According to evGW@r2SCAN, AlCd$_3$ScO$_6$ (R3m) (at 12 gigapascals) has a calculated band gap of 2.46 eV.